Mg7Hg8SnSi16As32 [I-4] was studied in r2SCANh, where its heat of formation equals -0.20 eV atom⁻¹.
Within r²SCAN, Li2NbO3 [Immm] is found to have a heat of formation of -2.54 eV atom⁻¹.
CsSbSe2 [P21/c] was studied in r²SCAN, where its heat of formation equals -0.85 eV atom⁻¹.
Nb2GaC MAX phase [P63/mmc] was studied in GGA-PBEsol, where its heat of formation equals -0.61 eV atom⁻¹.
Within r²SCAN, Au5In [R32] is found to have a heat of formation of -0.10 eV atom⁻¹.
Within r²SCAN, Co6AlSi [P4/mmm] is found to have a heat of formation of -0.24 eV atom⁻¹.
Mg2Zr [I4/mmm] was studied in r²SCAN, where its heat of formation equals 0.00 eV atom⁻¹.
Within r2SCAN+U, Ni9O10 [P-1] is found to have a heat of formation of -1.14 eV atom⁻¹.
Within r²SCAN, Zr2FeCo3 [R-3m] is found to have a heat of formation of -0.22 eV atom⁻¹.
Within vdW-DF-cx, Cd2P2Se6 [R-3] is found to have a heat of formation of -0.29 eV atom⁻¹.
Within HSE, Ag2CuPS4 [Pmn21] is found to have a heat of formation of -0.31 eV atom⁻¹.
Within r2SCAN+rVV10, Cs8K8Pb15IrCl48 [P1] is found to have a heat of formation of -1.74 eV atom⁻¹.